Simulation summary

half-Heusler HoNiSb | r²SCAN (remark: 4f levels left out) | ∂E_g/∂p 5.6 meV/GPa | calculated slope of E_g versus the natural logarithm of volume -0.57 eV | calculated dE_g^dir/d ln V -1.74 eV | K 102 GPa